We ran DFT-r2SCAN on Mn at the (213̄1) twin interface of hcp Ru (substituting on the most compressed Ru site, one solute atom per 0.93 nm²) (remark: this method missed its lab check) and found that its segregation energy from substitutional solution in bulk ruthenium (negative when the solute is bound) is -0.13 eV.